{"formula": "S adsorbed on clean Cu(110), coverage 1.4 nm⁻²", "case": "reaction 1/2 S2(g) → S(surface), 0.72 nm² cell", "xc": "rev-vdW-DF2//r2SCAN+rVV10", "remark": "r2SCAN+rVV10 missed its lab check", "mean differential reaction energy over the range from zero to this coverage [eV]": -2.45}
{"formula": "fcc Rh(100) substrate with a thin melt-and-quench TiN coating", "case": "layer of 43 atoms per nm², mean of 2 samples, 116 Å² surface cell", "xc": "LAK + Boltzmann transport", "remark": "the same calculation in r2SCAN missed its lab check; a learned potential made the layer; so thin a layer can crystallize, which makes the result depend on the cell", "surface diffuseness 1 − p (0 = fully specular)": 0.760, "resistivity increase due to surface scattering times film thickness, per surface, for thick films [μΩ cm nm]": 5.02}
{"formula": "4H-SiC", "sg": "P63mc", "case": "Cl on C's site next to N on C's site, 4H polytype, charge 0, on the C site with 4 Si at 1.88 to 1.90 Å", "xc": "r²SCAN", "Bader partial charge q on one carbon atom lying 4.1 Å from the defect center [e]": -2.73, "Bader partial charge q on one carbon atom lying 4.5 Å from the defect center [e]": -2.79}
{"formula": "zinc- and molybdenum-codoped wurtzite GaN, with 6.25% and 2.08% of cation sites occupied, respectively", "case": "stress-free, one quasi-random Ga44Zn3MoN48 cell", "xc": "r²SCAN", "remark": "not checked against measurements", "electromechanical coupling coefficient k_t² [%]": 1.2}
{"formula": "silicon atom replacing molybdenum in a free-standing 2H-MoSe2 monolayer", "xc": "r2SCAN+rVV10", "thermodynamically stable charge state with the Fermi level at mid-gap [e]": 0.00}
{"formula": "a-SiO2 (4.1 OH/nm²)", "case": "reaction [C6H4N3]* + HfCp(NMe2)3 → NMe2* + [C6H4N3]Hf(C5H5)(NMe2)2 (HfCp(NMe2)3 = (cyclopentadienyl)tris(dimethylamido)hafnium) at a full inhibitor layer of benzotriazole (bound by benzotriazole + OH* → C6H4N3* + H2O; 2.1 per nm²), less one molecule per cell,, 1.45 nm² cell", "xc": "r2SCAN+rVV10", "remark": "not checked against measurements; one patch of a glass that a learned potential made; the reference layer relaxed to a lower form; the slab has a lower form", "ΔE_rxn (separated reactants → adsorbed products) [eV]": -1.40, "ΔEr for non-interacting reactants going to non-interacting products [eV]": -0.42}
{"formula": "P segregant at the coincidence interface between Ir(111) and β-Si3N4(0001)", "case": "one solute atom per 1.60 nm², matched at 25:3 surface cells, rotated by 30°, Si3N4 strained by 3.2% and 3.2%", "xc": "r²SCAN", "remark": "not checked against measurements; an idealized interface, with no sites tried inside the Si3N4", "ΔE_seg for the most stable segregation site, bulk Ir substitutional reference (negative = attractive) [eV]": -2.28}
{"formula": "gas-phase reaction Mg(dmae)2 → Mg(dmae) + dmae", "case": "dmae: 2-dimethylaminoethoxo", "xc": "PBE0-D3(BJ)", "length of the Mg-O bond to the dissociating ligand before dissociation [Å]": 1.881, "length of the Mg-N bond to the dissociating ligand before dissociation [Å]": 2.178, "total bond order to the leaving ligand (Wiberg-Mayer analysis)": 0.35, "net Bader charge on the leaving group in the reactant [e]": -0.86, "electronic dissociation energy to unrelaxed fragments [kJ mol⁻¹]": 502}
{"formula": "oxygen vacancy in TaN(001)/amorphous Al2O3/TaN(001) capacitor stack with 4.8 nm⁻² of additional oxygen", "case": "5.9 Å from the electrode's outer plane at interface 1, in the amorphous Al2O3, at a site bonded to 3 Al, 8.0×10¹³ per cm²", "xc": "HSE06", "remark": "one site in one model", "charge state q(EF = EF,electrode) [e]": 0.00, "Bader charge transfer from defect to electrode, in electrons gained by the electrode": 0.00, "nearest Al-Al distance spanning the vacancy [Å]": 2.85}
{"formula": "the reaction HCN* → CH* + N* on Al/Rh-terminated RhAl(110)", "xc": "RPBE//rev-vdW-DF2", "forward barrier Ea,fwd, referenced to the adsorbed reactant [eV]": 1.82, "apparent activation energy relative to the gas-phase reactant [eV]": 1.27}
{"formula": "reaction NiO(dmap)* → Ni(dmap)* + O* on Ni(111)", "case": "dmap: 1-dimethylamino-2-propoxide", "xc": "harmonic transition-state theory on optB88-vdW//rev-vdW-DF2", "remark": "the same calculation in rev-vdW-DF2 missed its lab check on barriers", "log10 of the forward rate coefficient in s⁻¹ at 200 °C": 9.6, "log10 of the forward rate coefficient in s⁻¹ at 300 °C": 10.2, "log10 of the forward rate coefficient in s⁻¹ at 400 °C": 10.6, "log10(k_rev/s⁻¹) at 300 °C, per site at unit coverages": 11.6}
{"formula": "gaseous ZnMe(CH2Ph)⁻", "case": "doublet, anion of: (benzyl)(methyl)zinc", "xc": "ωB97X-D3(BJ)", "remark": "the ion is at best metastable", "shortest Zn–C bond length (central atom to ligand) [Å]": 2.024, "center-to-ligand d_max(Zn–C) [Å]": 2.080, "angle subtended at Zn by two C atoms [°]": 126}
{"formula": "Si0.5Ge0.5(100)-2×1 surface with one chlorine atom bonded to each end of every dimer", "case": "reaction Cl* + SiH3Me → H* + SiH2MeCl (SiH3Me = methylsilane), 1.22 nm² cell, gas at 10 Pa", "xc": "transition-state theory on HSE06-D3(BJ)//r2SCAN+rVV10", "remark": "r2SCAN+rVV10 missed its lab check on sticking probabilities; one random arrangement of the alloy", "Arrhenius activation energy referenced to the adsorbed state at 250 °C [eV]": 1.15, "log10 of the rate constant from the adsorbed state in s⁻¹ at 250 °C": -0.1, "decadic logarithm of the reverse reaction rate constant, k in s⁻¹, at 250 °C": -0.5, "decadic logarithm of the reaction probability per incident molecule at 250 °C": -13.3}
{"formula": "SiF2I(a) → SiF2(a) + I(a) step on the C49-TiSi2(021) slab terminated by Si (bulk cell with a < c < b)", "xc": "rev-vdW-DF2", "remark": "this method missed its lab check; a pose with a barely broken bond is lower; the surface itself rearranges; an earlier saddle may be higher", "forward barrier Ea,fwd, referenced to the adsorbed reactant [eV]": 0.00}
{"formula": "α-Al2O3", "sg": "R-3c", "case": "interstitial O, net spin 1 μB at charge -1 and 0 μB at charge -2", "xc": "r²SCAN", "remark": "one charge is never the lowest (negative U); such values missed their lab check", "lattice relaxation energy in charge state -1, starting from the relaxed structure of charge state -2 [eV]": 2.36, "Huang–Rhys factor on the q = -1 potential energy surface, starting from the q = -2 structure": 48, "ħΩ (charge -1, -1/-2 configuration coordinate) [meV]": 45, "lattice relaxation energy in charge state -2, starting from the relaxed structure of charge state -1 [eV]": 2.87, "Huang–Rhys factor on the q = -2 potential energy surface, starting from the q = -1 structure": 53, "ħΩ (charge -2, -1/-2 configuration coordinate) [meV]": 50}
{"formula": "the reaction cyclo[C(CH3)CH2CH2CH2CH2CH]* → cyclo[C(CH3)CH2CH2CH2CHCH]* + H* on Mo(110)", "xc": "rev-vdW-DF2", "remark": "not checked against measurements", "ΔEr (each adsorbed species calculated separately) [eV]": -0.56}
{"formula": "O(2×2)/Ru(0001) surface with hcp-site O at 1/4 ML coverage", "case": "N atom (in C2H6N; bonded to 2 C, and to 2 Ru of the surface) of the adsorbed product of the step Ti(NMe2)4 → Ti(NMe2)3* + NMe2*, coverage 0.99 per nm²", "xc": "r2SCAN ΔSCF on r2SCAN+rVV10 geometries", "remark": "its lab check passed, but had no case like this; the product may have lower forms", "N 1s BE (vs. EF, one-point calibration to experiment) [eV]": 398.64}
{"formula": "monoclinic HfO2", "sg": "P21/c", "case": "C on O's site next to Mg on Hf's site, in its lowest form at each charge", "xc": "HSE06", "remark": "not checked against measurements", "transition level ε(+2/+1) measured from the VBM [eV]": 3.46, "linear pressure coefficient of ε(+2/+1) − E_VBM [meV/GPa]": -16, "pressure derivative of the (+2/+1) level depth below the conduction-band minimum [meV/GPa]": 17}
{"formula": "Si substituting for Ni at the coincidence interface of Si-terminated NiSi2(111) with Ti-terminated TiN(111)", "case": "one antisite atom per 0.88 nm², matched at 7:12 surface cells, rotated by 10.9°, TiN strained by -2.8% and -2.8%", "xc": "RPBE", "remark": "the same calculation in r2SCAN missed its lab check; an idealized interface, with no sites tried inside the TiN; the conductor would break within itself first", "negative of the Rice–Wang embrittling potency for an antisite atom on the TiN fracture surface [eV]": 0.00}
{"formula": "amorphous gallium-zinc oxide (1:5 Ga:Zn)", "case": "Zn atom (bonded to 4 O; 3.30 Å from the defect) at an O vacancy holding one H (charge -1; as H on metal; the missing O was bonded to 1 Ga and 3 Zn; nearest metals Zn at 1.4 Å, Zn at 1.9 Å, Zn at 2.0 Å, Ga at 2.3 Å and Zn at 3.3 Å)", "xc": "LAK on r2SCAN geometries", "remark": "such values missed their lab check; a learned potential made the glass; it may ionize in a larger cell; metals trap two of the electrons, and in HSE06 such forms are almost never as stable as charge +1", "nuclear quadrupole coupling constant C_Q of ⁶⁷Zn [MHz]": 20.0}
{"formula": "sodium- and scandium-codoped wurtzite ZnO, with 4.17% and 4.17% of cation sites occupied, respectively", "case": "stress-free, one quasi-random Zn44Na2Sc2O48 cell", "xc": "r2SCAN+rVV10", "mean Z* of Zn normal to the c axis [e]": 2.07, "average Born effective charge of Zn, ∥ c [e]": 2.12, "mean Z* of Na normal to the c axis [e]": 1.01, "average Born effective charge of Na, ∥ c [e]": 1.05, "mean Z* of Sc normal to the c axis [e]": 3.16, "average Born effective charge of Sc, ∥ c [e]": 3.38}
{"formula": "cubic titanium nitride", "sg": "Fm-3m", "case": "freestanding (110) thin film (t = 1.2 nm), 8 atomic layers, 300 K, current along [1-10]", "xc": "RPBE on rescaled r2SCAN geometries", "remark": "not checked against measurements", "width-normalised Sharvin conductance GSh/W [G₀/nm]": 11.9, "G_ballistic/A [×10¹⁵ S/m²]": 0.763, "specific ballistic conductance (G/A) divided by its bulk value": 0.620, "fraction of bulk conductivity at the same constant scattering time": 0.330}
{"formula": "amorphous MoO3 (a proxy for native Mo oxide) versus amorphous SiO2 at OH coverages of 4.1 and 4.1 nm⁻² respectively", "case": "initial uptake of Hf(NO3)4 with no inhibitor, precursor at 10 Pa", "xc": "transition-state theory on ωB97M-V//r2SCAN+rVV10 (no better than guessing on published processes)", "remark": "r2SCAN+rVV10 missed its lab check on sticking probabilities; first steps on ideal surfaces, not a film's selectivity; one patch of a glass that a learned potential made; the limits are for a further step that takes 1 s or no time; the slab has a lower form; this approach missed its lab check on selectivity", "lower limit of log10 of the uptake rate on oxidised Mo over that on SiO2 at 150 °C": -2.3, "upper bound of the log10 uptake-rate ratio of oxidised Mo to SiO2 at 150 °C": -1.2}
{"formula": "the reaction CHC* → C2* + H* on Al-terminated RuAl(100)", "xc": "RPBE//rev-vdW-DF2", "remark": "not checked against measurements", "ΔEr (each adsorbed species calculated separately) [eV]": 0.33}
{"formula": "monoclinic gallium(III) oxide", "case": "W substitutional on Ga (WGa), on the 4i site with 6 O neighbours at a mean 2.00 Å", "xc": "r²SCAN", "remark": "the spin is unsure", "unpaired-electron count n_unp at a net charge of +3": 0.0, "unpaired-electron count n_unp at a net charge of +2": 1, "unpaired-electron count n_unp at a net charge of +1": 2, "unpaired-electron count n_unp at a net charge of 0": 3, "W site-projected magnetic moment inside the PAW augmentation sphere, defect charge +2 [Bohr magnetons]": 0.87, "W site-projected magnetic moment inside the PAW augmentation sphere, defect charge +1 [Bohr magnetons]": 1.72}
{"formula": "ThCr2Si2-type YIr2Si2", "xc": "r²SCAN", "remark": "not checked against measurements", "G/A (ballistic) across (001) [×10¹⁵ S/m²]": 0.544, "G/A (ballistic) across (100) [×10¹⁵ S/m²]": 0.388, "G/A (ballistic) across (110) [×10¹⁵ S/m²]": 0.371, "G/A (ballistic) across (101) [×10¹⁵ S/m²]": 0.417, "G/A (ballistic) across (111) [×10¹⁵ S/m²]": 0.397, "ballistic conductance per area, mean over all planes [×10¹⁵ S/m²]": 0.444}
{"formula": "the gas-phase reaction RuH2(PF3)4 → RuH2(PF3)3 + PF3", "xc": "CCSD(T)//PBE0-D3(BJ)", "bond dissociation enthalpy at 298 K [kJ mol⁻¹]": 191.3}
{"formula": "cubic diamond (carbon)", "case": "carbon vacancies, charge +2, no free-carrier scattering, 1e20 defects/cm³", "xc": "HSE06 (partly with r2SCAN force constants) + T-matrix and Boltzmann transport", "remark": "the same calculation in r2SCAN missed its lab check on dopants that give free carriers; from a small supercell, whose images affect the defect strongly; a lower structure may have been missed; this charge state may not be the stable one", "phonon thermal conductivity at 300 K with mean free paths limited to 20 nm by boundary scattering [W m-1 K-1]": 59.2, "phonon thermal conductivity at 300 K with mean free paths limited to 100 nm by boundary scattering [W m-1 K-1]": 147, "phonon thermal conductivity at 300 K with mean free paths limited to 1000 nm by boundary scattering [W m-1 K-1]": 302}
{"formula": "hydrogen-passivated germanium (110) surface outside the reaction site", "case": "reaction NH3(g) → NH2* + H* (dissociative adsorption) at two bonded surface atoms (bare Ge and bare Ge), 1.36 nm² cell", "xc": "transition-state theory on HSE06-D3(BJ)//r2SCAN+rVV10 with a ωB97M-V cluster correction", "remark": "r2SCAN+rVV10 missed its lab check on barriers", "log₁₀ of the rate of crossing the barrier from the gas, per free site, in s⁻¹, at p = 1 Torr and T = 300 °C": -1.9, "log₁₀ of the rate of crossing the barrier from the gas, per free site, in s⁻¹, at p = 1 Torr and T = 400 °C": -1.4, "log₁₀ of the rate of crossing the barrier from the gas, per free site, in s⁻¹, at p = 1 Torr and T = 500 °C": -0.9, "log10 k_ads→TS (k in s⁻¹) at 300 °C": -1.3, "log10 k_ads→TS (k in s⁻¹) at 400 °C": 0.8, "log10 k_ads→TS (k in s⁻¹) at 500 °C": 2.3}
{"formula": "unimolecular gas-phase decomposition of SiH2(NH2) to SiH2 + NH2", "xc": "r2SCAN-D4//ωB97X-D3(BJ)", "remark": "not checked against measurements", "bond dissociation energy at 0 K [eV]": 3.64}
{"formula": "bare W(110) surface", "case": "bis(ethylcyclopentadienyl)ruthenium adsorbed on a full inhibitor layer of butanal (bound by butanal → C4H7O* + ½ H2; 4.0 per nm²), 1.48 nm² cell", "xc": "transition-state theory on rev-vdW-DF2//r2SCAN+rVV10", "remark": "not checked against measurements; with estimated vibrations", "log10[k_des,mol (s⁻¹)] at 150 °C": 12.8}
{"formula": "neutral S atom interacting with a neutral Cu atom in vacuum", "case": "lowest electronic state found, spin-unrestricted", "xc": "scalar-relativistic r2SCAN", "number of excess majority-spin electrons at a distance of 1.1 Å": 1, "number of excess majority-spin electrons at a distance of 1.2 Å": 1, "number of excess majority-spin electrons at a distance of 1.3 Å": 1, "number of excess majority-spin electrons at a distance of 1.4 Å": 1, "number of excess majority-spin electrons at a distance of 1.5 Å": 1, "number of excess majority-spin electrons at a distance of 1.6 Å": 1}